formula; case; theory; remark; onset energy of the oxygen K-edge NEXAFS spectrum at the 0.25 Mb level [eV]; center of gravity of the O K-edge absorption from 528 to 548 eV [eV]; oxygen K-edge absorption peak energy (1st of 2 peaks) [eV]; O K-edge photoabsorption peak location (no. 2 of 2) [eV]
InGaZnO4 with an amorphous structure; "O atom (of a hydroxyl; neighbours Zn at 1.99 Å (which has 5 O), Ga at 2.01 Å (5 O), Zn at 2.25 Å (4 O); H at 0.989 Å; 0.99 Å from the defect) at interstitial H (charge +1; as a hydroxyl; nearest metals Ga at 2.5 Å, Zn at 2.5 Å, Zn at 2.7 Å, Ga at 2.7 Å and Ga at 2.8 Å), 1 eV broadening, energy scale calibrated to ZnO's measured peak"; r2SCAN with half a core hole; "such values missed their lab check; a learned potential made the glass; includes a lasting rearrangement of the glass"; 533.72; 540.46; 536.4; 541.2